At the PBE level, V_Si× (site 3 of 3) in Sn₂Si₃C₂Ge₃ [P1] (30 atoms/cell) shows a D(E) averaged from about 0.4 eV below to about 0.4 eV above EF of 0.126 states/eV per atom.

According to r²SCAN, Ge₂BiSb₃Te₈ [Pm] has a theoretical E_gap of 0.0 eV.

According to PET-OMat-S (machine-learned potential), HfCoNiSi₂ [I4̄m2] has a formation energy per atom of -0.7 eV atom⁻¹.

According to PBE, V_Sn× in C1b AuMnSn (24 atoms/cell) has a D(E) averaged from about 0.4 eV below to about 0.4 eV above EF of 0.370 states/eV per atom, a spin polarization near the Fermi level of 1.77 %, a total spin magnetic moment of the cell of 32.96 Bohr magnetons and a highest spin moment of any atom of 4.132 Bohr magnetons.